DFT results

- Li₇Sr₃Si₂ (P-3m1): r2SCAN meta-GGA average volume per atom 27.5 Å3/atom
- NdSBr (P21/c): r²SCAN+D4 (remark: without LO-TO splitting) highest Γ-point phonon frequency 323 cm-1